r²SCAN gives Ag7In(P2O7)4 (C2) a modulus of rigidity (G) of 32 GPa and a Young's modulus E of 87 GPa. r²SCAN gives Ni3Ti-type TiPd3 a modulus of rigidity (G) of 89 GPa and a Young's modulus E of 232 GPa. r2SCAN+rVV10 gives orthorhombic Na2AgSb (Cmcm) a modulus of rigidity (G) of 17 GPa and a Young's modulus E of 42 GPa. r²SCAN gives Rh3BSb (P-1) a modulus of rigidity (G) of 72 GPa and a Young's modulus E of 193 GPa. r²SCAN predicts that monoclinic BiMgSe2I (C2/m) has a modulus of rigidity (G) of 20 GPa and a Young's modulus E of 50 GPa. r2SCAN+rVV10 gives orthorhombic ordered Mg0.5Zn1.5Ga (Immm) a modulus of rigidity (G) of 24 GPa and a Young's modulus E of 64 GPa. r²SCAN predicts that orthorhombic Sr2OI2 (Ibam) has a modulus of rigidity (G) of 10 GPa and a Young's modulus E of 28 GPa. r2SCAN+rVV10 predicts that Zr2CoCuGe2 (P3m1) has a modulus of rigidity (G) of 90 GPa and a Young's modulus E of 227 GPa. r2SCAN+rVV10 predicts that orthorhombic BaEr2Te4 (Pnma) has a modulus of rigidity (G) of 24 GPa and a Young's modulus E of 62 GPa. r²SCAN gives cubic Ni7Si (Fm-3m) a modulus of rigidity (G) of 105 GPa and a Young's modulus E of 272 GPa. r2SCAN+rVV10 predicts that cubic Na8SnSb4 (Fd-3m) has a modulus of rigidity (G) of 10 GPa and a Young's modulus E of 27 GPa. r²SCAN predicts that BaUO4 (Pbcm) has a modulus of rigidity (G) of 41 GPa and a Young's modulus E of 108 GPa. r2SCAN+rVV10 gives monoclinic Tb3Dy2Se6 (C2/m) a modulus of rigidity (G) of 44 GPa and a Young's modulus E of 109 GPa. r2SCAN+rVV10 gives hexagonal Ta2Mo3Si (P63/mmc) a modulus of rigidity (G) of 111 GPa and a Young's modulus E of 290 GPa. r²SCAN predicts that trigonal Zr2TiN3 (P-3m1) has a modulus of rigidity (G) of 165 GPa and a Young's modulus E of 411 GPa. r2SCAN+rVV10 gives hexagonal LuCo3NiB (P6/mmm) a modulus of rigidity (G) of 78 GPa and a Young's modulus E of 204 GPa. r²SCAN gives cubic OsGe (P213) a modulus of rigidity (G) of 73 GPa and a Young's modulus E of 194 GPa. r2SCAN+rVV10 predicts that tetragonal RbLiZn2O3 (P42/mnm) has a modulus of rigidity (G) of 39 GPa and a Young's modulus E of 102 GPa. r2SCAN+rVV10 gives orthorhombic scandium monogermanide (ScGe) (Cmcm) a modulus of rigidity (G) of 66 GPa and a Young's modulus E of 162 GPa. r²SCAN predicts that hexagonal Hf6BeBi2 (P-62m) has a modulus of rigidity (G) of 67 GPa and a Young's modulus E of 168 GPa. r²SCAN predicts that V2PdC (P63/mmc) has a modulus of rigidity (G) of 99 GPa and a Young's modulus E of 259 GPa. r2SCAN+U gives monoclinic Mg2CoTa2O8 (C2/c) a modulus of rigidity (G) of 44 GPa and a Young's modulus E of 118 GPa. r2SCAN+rVV10 gives orthorhombic Ba3InAs3 (Pnma) a modulus of rigidity (G) of 20 GPa and a Young's modulus E of 50 GPa. r²SCAN predicts that Hf2TaC3 (P-3m1) has a modulus of rigidity (G) of 217 GPa and a Young's modulus E of 517 GPa.